First-principles data

Compound  Space group  Theory  Formation energy from the elements [eV per atom]
ZrTa₂B₆  P6/mmm, hexagonal  r2SCAN  -0.8